First-principles data

Task: estimate the DFT-PBEsol result for CaYCuAg (F-43m) (on the lattice of CaYAuAg).
Answer: resistivity at 300 K 19.2 μΩ cm